First-principles data

Formula & Case & Method & Remark & Normal component of stress at 28.5% extension [GPa] & Normal component of stress at 30% extension [GPa] \\
\hline
interstitial O at the Σ5 (210)[001] symmetric tilt grain boundary in fcc Cu & one O atom per 0.14 nm² of boundary, pulled along its normal at 0 K with the lateral lattice held, 30-site bicrystal 3.6 Å across at its narrowest with boundaries 12 Å apart, strain counted from the clean bicrystal's length, tension positive & RPBE & not fully relaxed; a rearranged structure's, as it has already given way in part & 6.7 & 6.0 \\